Simulation summary

| Crystal | Case | Theory | Remark | Result |
|---|---|---|---|---|
| a-SiO2 with 4.1 Si-CH3 groups/nm² | etch step (*O)2Si(CH3)2 + HF(g) + HF(g) → (*O)2SiF(CH3) + CH4(g) + HF(g) (HF replacing CH3, with a second HF as the proton's relay), Si site with initial bond lengths Si-O 1.64, 1.65 Å and Si-C 1.84, 1.85 Å, breaking the 1.85 Å bond, 1.45 nm² cell | RPBE//r2SCAN+rVV10 | r2SCAN+rVV10 missed its lab check on barriers; may include the release of crowding strain; one patch of a glass that a learned potential made; one site of one small amorphous model | activation barrier (from the adsorbed state) 2.24 eV; transition-state energy (relative to the separated reactants) 1.83 eV; reverse barrier (from the adsorbed products) 3.32 eV |
| H-terminated Si(001)-(2×1) | reaction H* + H* → H2(g) (recombinative desorption; both atoms leave one Si atom) with both atoms from the first of two neighbouring top atoms that aren't dimerised (SiH-H and GeH-H), surface cell area 2.36 nm² | rev-vdW-DF2//r2SCAN+rVV10 | r2SCAN+rVV10 missed its lab check on barriers | activation barrier 1.85 eV; reverse barrier (from the adsorbed products) 0.22 eV |